Formula; Space group; Functional; Result
YCuAu; P6̄m2, #187; DFT-r2SCAN; "unscreened Drude ħω_p 5.40 eV; lowest principal unscreened plasma frequency 4.30 eV; lowest plasmon frequency 4.74 eV; width Δ(ħω) of the transparency band above the plasmon 0.00 eV; −ε1/ε2 at 633 nm 1.3; solar absorptance of an opaque sample 31 %"
Ba2PtSe; P4/mmm; r²SCAN+rVV10; "effective mass of holes in the a–b plane 0.35 m0; hole effective mass along the c axis 0.62 m0"
RaHf(BO₃)₂; R3̄c, #167; DFT-r2SCAN; "effective mass of holes in the a–b plane 1.5 m0; hole effective mass along the c axis 5.8 m0"
NdPd₂Ge; Pnma, #62; DFT-r2SCAN; g(EF) 0.40 per eV per atom
Dion–Jacobson layered perovskite CsLaNb₂O₇; -; GW (G₀W₀@r²SCAN); calculated band gap 3.4 eV
Ba₂InSe₄; P2₁/m, #11; r²SCAN+rVV10; "elastic constant C11 52.6 GPa; elastic constant C12 22.1 GPa; elastic constant C13 24.2 GPa; elastic constant C22 79.2 GPa; elastic constant C23 22.6 GPa; elastic constant C33 58.5 GPa"
ScMgRhGa; F-43m; DFT-r2SCAN; mean atomic volume 17 Å^3/atom
CaPd4ZnGa2; R-3m; DFT-r2SCAN; E_f -0.7 eV per atom
Ag₂MnSnBr₆; R3̄, #148; r²SCAN+U+rVV10 shifted to the HSE06 gap; "long-wavelength refractive index 2.20; optical dielectric constant 4.84; n(589 nm) 2.32; optical birefringence (λ → ∞) 0.022; Δn at 589 nm 0.028; νd 13"
C5H7Cl2N5; Pnma; r²SCAN+rVV10; "per-atom electron population of the occupied C(2p) states 2.1; occupied C 2p band center relative to the valence band maximum -6.15 eV; per-atom electron population of the occupied H(1s) states 0.5; occupied H 1s band center relative to the valence band maximum -7.39 eV; per-atom electron population of the occupied N(2p) states 3.3; occupied N 2p band center relative to the valence band maximum -5.75 eV"
YMnPd₆; P4/mmm, #123; DFT-r2SCAN; "principal EFG component Vzz at the Y site -0.50 ×10²¹ V/m²; η of the EFG at Y 0.00; principal EFG component Vzz at the Mn site -0.38 ×10²¹ V/m²; η of the EFG at Mn 0.00; magnitude of CQ(Mn) 3.04 MHz; max. NQR freq. (Mn) 0.912 MHz"
KNa2PO3S; Cm; DFT-r2SCAN; "per-atom electron population of the occupied S(3p) states 5.0; occupied S 3p band center relative to the valence band maximum -0.93 eV"